DFT results

triclinic SnGe3Cl8 [P1] / r2SCAN+rVV10 / electron occupation of the 5s subshell per tin atom 1.9 / normalized first moment of the occupied Sn 5s projected density of states about the VBM -4.58 eV / electron occupation of the 5p subshell per tin atom 1.4 / electron occupation of the 4s subshell per germanium atom 1.9 / normalized first moment of the occupied Ge 4s projected density of states about the VBM -5.65 eV / electron occupation of the 4p subshell per germanium atom 1.6
hexagonal ZnY4N2S [P-6m2] / r2SCAN / size of the N NMR quadrupolar coupling C_Q 0.029 MHz / highest ν_NQR(N) 0.021 MHz / EFG V_zz (S) 2.53 ×10²¹ V/m² / asymmetry parameter η of the S EFG tensor 0.00 / size of the S NMR quadrupolar coupling C_Q 4.24 MHz / highest ν_NQR(S) 2.12 MHz
orthorhombic AlNaOS [Pmc21] / r2SCAN / d_NN(Al–O) 1.75 angstrom / d_NN(Al–S) 2.28 angstrom / d_NN(Na–O) 2.41 angstrom
Y2IrGe2 [P4/mbm], 193Ir Mössbauer spectrum / r2SCAN / chemical isomer shift of Ir relative to iridium metal -0.50 mm/s
tetragonal Zr2HfSi2 [P4/mbm] / r2SCAN / hafnium 5d density of states at the Fermi energy per eV per hafnium atom 1.18 / zirconium 4d density of states at the Fermi energy per eV per zirconium atom 0.91 / silicon 3p density of states at the Fermi energy per eV per silicon atom 0.11
Sc4SnSbTe2 [P2/m] / r2SCAN+rVV10 / elastic constant C44 55.3 GPa / elastic constant C55 55.1 GPa / elastic constant C66 41.2 GPa / elastic constant C15 -18.1 GPa / elastic constant C25 18.3 GPa / elastic constant C35 0.0 GPa
rhombohedral AuK2Cs3As2 [R-3m] / r2SCAN + SOC / spin-splitting energy ΔE (VB) 0.00 meV / spin-splitting parameter α of the valence band 0.00 eV Å / SOC-induced conduction-band spin splitting 0.00 meV / CB spin-splitting coefficient α 0.00 eV Å
tetragonal CuSrLi3N2 [I41md] / r2SCAN shifted to the HSE06 gap / calculated onset–gap separation (E_onset − E_gap) 0.19 eV / lowest photon energy with direct absorption coefficient α_dir ≥ 10 μm⁻¹ 2.24 eV / direct-transition absorption coefficient α(589 nm) 5.9 per μm / theoretical maximum power conversion efficiency of a 0.5 μm thick solar cell from direct absorption 26.7 %
LaSc5In4 [P4/mmm] / r2SCAN / bare Drude plasma energy 2.91 eV / minimum unscreened ħω_p over polarizations 1.53 eV / energy of the lowest-lying plasmon 12.44 eV / plasmonic figure of merit −ε′/ε″ at 633 nm 0.04 / opaque-surface solar absorptance α_sol 41 % / visible transmittance T_vis at a film thickness of 10 nm 22 %
monoclinic Ba2SiSe4 [P21/c] / r2SCAN+rVV10 / average Bader volume per Ba atom 28.0 Å^3 / average Bader volume per Si atom 8.3 Å^3 / average Bader volume per Se atom 36.7 Å^3
tetragonal Bi3Pd12Sc [P4/mmm] / r2SCAN / heat of formation -0.39 eV per atom
hexagonal Au6Sr2Ge3 [P-62m] / r2SCAN / average Bader volume per Sr atom 18.5 Å^3 / average Bader volume per Au atom 24.8 Å^3 / average Bader volume per Ge atom 18.1 Å^3
orthorhombic AlZn2AuLa [Imm2] / r2SCAN / size of the Al NMR quadrupolar coupling C_Q 4.88 MHz / highest ν_NQR(Al) 1.41 MHz
cubic RuFe4Sc [F-43m] / r2SCAN / wavelength of the reflectance dip 480 nm / reflectance at the dip minimum 51 %
Cs3PdS2 [R-3c] / HSE06 / calculated E_g (direct) 1.21 eV
orthorhombic AlZn2Au5 [Pbam] / r2SCAN / gold 5d density of states at the Fermi energy per eV per gold atom 0.069 / zinc 3d density of states at the Fermi energy per eV per zinc atom 0.005 / aluminum 3p density of states at the Fermi energy per eV per aluminum atom 0.34
tetragonal GaTiZr [P4/nmm] / r2SCAN / real relative permittivity (n² − k²) at 633 nm 1.4 / imaginary permittivity ε″ at 633 nm 16
half-Heusler VRuSb [F-43m] / r2SCAN / electron occupation of the 3d subshell per vanadium atom 3.8 / normalized first moment of the occupied V 3d projected density of states about the VBM -1.45 eV / electron occupation of the 4d subshell per ruthenium atom 7.6 / normalized first moment of the occupied Ru 4d projected density of states about the VBM -2.48 eV / electron occupation of the 5s subshell per antimony atom 1.5 / normalized first moment of the occupied Sb 5s projected density of states about the VBM -10.05 eV
rhombohedral GaBiTe2 [R-3m] / r2SCAN+rVV10 / N(E_F) with SOC 0.02 per eV per atom
triclinic CuAg2AsO4 [P1] / r2SCAN shifted to the HSE06 gap / refractive index at 589 nm at 59° to the c axis 2.28 / n(589 nm) at 33° from the b axis 2.35 / n (λ = 589 nm, E at 49° to a) 2.66
cubic RhCoHfSc [F-43m] / r2SCAN / reflectance at a wavelength of 450 nm 43 % / reflectance at a wavelength of 550 nm 45 % / reflectance at a wavelength of 633 nm 50 % / reflectance at a wavelength of 650 nm 49 %
Sr2YF8 [P-1] / r2SCAN / elastic constant C44 37.2 GPa / elastic constant C55 48.4 GPa / elastic constant C66 36.4 GPa / elastic constant C14 6.3 GPa / elastic constant C15 2.1 GPa / elastic constant C16 -10.8 GPa
Tl2TbErSe4 [P2/m] / r2SCAN+rVV10 / electron effective mass along a direction 4° from the reciprocal axis c* 2.0 m₀ / m_e* perpendicular to that axis 0.70 m₀
TlCdZrF7 [Cmcm] / r2SCAN / effective mass of holes in the b direction 2.6 m₀ / hole effective mass along the a axis 8.3 m₀ / hole effective mass along c 19 m₀
triclinic C6H14N4O6Zn [P-1] / r2SCAN+rVV10 / EFG V_zz (Zn) 3.98 ×10²¹ V/m² / asymmetry parameter η of the Zn EFG tensor 1 / size of the Zn NMR quadrupolar coupling C_Q 11.7 MHz / highest ν_NQR(Zn) 3.11 MHz
monoclinic Bi2InTi8 [C2/m] / r2SCAN / mean atoms-in-molecules (AIM) charge on Ti 0.50 e / mean atoms-in-molecules (AIM) charge on In -1.21 e / mean atoms-in-molecules (AIM) charge on Bi -1.41 e
cubic PuCa6O8 [Fm-3m] / HSE06 / calculated E_g (direct) 3.70 eV
orthorhombic AlGaPt4Sc2 [Amm2] / r2SCAN / interband imaginary permittivity ε″ at 0.5 eV 33 / interband imaginary permittivity ε″ at 0.75 eV 27 / interband imaginary permittivity ε″ at 1 eV 15 / interband imaginary permittivity ε″ at 1.25 eV 18 / interband imaginary permittivity ε″ at 1.5 eV 25 / interband imaginary permittivity ε″ at 2 eV 17
tetragonal Pt3SrP [P4/nmm] / r2SCAN / ω_p 3.66 eV / Fermi velocity v_F (rms) 4.62 ×10⁵ m/s / product of resistivity and mean free path 18.4 ×10⁻¹⁶ Ω m² / lowest Drude plasma frequency 3.45 eV / max. plasma freq. 4.04 eV / ρ_0λ along the best axis 14.1 ×10⁻¹⁶ Ω m²
Ac3Os2O10 [C2/m] / r2SCAN / mean atoms-in-molecules (AIM) charge on Ac 2.35 e / mean atoms-in-molecules (AIM) charge on Os 2.31 e / mean atoms-in-molecules (AIM) charge on O -1.17 e
monoclinic Ni3K2F8 [C2/m] / r2SCAN+U / m* of holes at 3° from the c-axis 6.3 m₀ / effective mass of holes in the b direction 12 m₀ / effective mass of holes at 3° to the bc-plane normal 35 m₀
monoclinic ZnFeP2O8 [P21/m] / r2SCAN+U / EFG V_zz (Zn) 4.76 ×10²¹ V/m² / asymmetry parameter η of the Zn EFG tensor 0.91 / size of the Zn NMR quadrupolar coupling C_Q 14.1 MHz / highest ν_NQR(Zn) 3.77 MHz / EFG V_zz (Fe) 5.40 ×10²¹ V/m² / asymmetry parameter η of the Fe EFG tensor 0.59